Computed values

According to DFT (PBEsol), Ag3 Ca4 Rh1 in R3̄m has a density of states within about 0.4 eV of the Fermi level of 0.498 states/eV per atom.
According to DFT (PBEsol), Ga substituting for In in NbVInC in P-3m1 (12.5% Ga) has a density of states within about 0.4 eV of the Fermi level of 0.575 states/eV per atom.
At the HSE06 hybrid DFT level, a (100) slab of Fe2 La3 N3 P2 in I4/mmm (3.8 Å slab) shows a net magnetic moment of 0.52 μB per atom.
At the DFT (PBEsol) level, a (010) slab of N2 Ti1 Zr1 in C2/m (7.8 Å slab) shows a work function of 3.00 eV.
According to DFT (PBEsol), the point defect Pt_Ge in germanium diselenide in I4̄2d (1/16 substitution) has a net spin moment of the cell of 2 μB and a largest spin moment on one atom of 0.406 μB.
At the vdW-DF2 level, the point defect Ge_Ga in Al1 Ga1 La1 Pd1 in R3m (1/8 substitution) (remark: doubtful: it includes the strain energy of another functional's geometry) shows a substitution energy of -0.15 eV.
At the HSE06 hybrid DFT level, the point defect La_Ba (12-fold site) in As1 Ba4 in R3̄m (1/28 substitution) shows a density of states within about 0.4 eV of the Fermi level of 0.922 states/eV per atom.
According to r2SCAN meta-GGA, Ba2 O8 Zr3 in C2/m has a volume of 16.7 Å³ per atom.
According to SOGGA, a neutral Cu interstitial in Ga3PAsSb in P1 (24-atom cell, from the pure elements) (remark: doubtful) has a formation energy of 1.45 eV.
At the HSE03 level, a (111) slab of Eu1 Pd3 (~7 Å thick) shows a net magnetic moment of 1.70 μB per atom.
According to r2SCAN+rVV10, a (101) slab of Ba1 O2 Y2 in I4/mmm (7.7 Å slab) has a density of states within about 0.2 eV of the Fermi level of 0.493 states/eV per atom.
At the r2SCAN meta-GGA level, the point defect B_C in Au1 C1 Mn1 Y2 in P4/mmm (1/6 substitution) shows a lattice constant a of 4.968 Å, a lattice constant c of 3.923 Å, a mean distance from the doped site to its 2 nearest neighbours of 2.016 Å and a change in volume per atom of 1.161 %.